monoclinic InSeS (space group P2_1/c, no. 14) | r2SCAN and r2SCAN+rVV10 | total (electronic + ionic) dielectric constant: 12
monoclinic YAuO3 (space group P2_1/m, no. 11) | r2SCAN | total (electronic + ionic) dielectric constant: 12